r2SCAN predicts that CoSn (C2/m) has a Θ$_D$ (elastic) of 366.6 K.
r2SCAN predicts that TaSn (F-43m) has a crystal density of 7.991 g/cm³, an average nearest-neighbor distance ⟨d$_{NN}$⟩ of 2.724 Å, an a-axis length of 6.292 Å and a mean distance d$_{avg}$ of the 4 nearest atoms from the Sn site of 2.724 Å.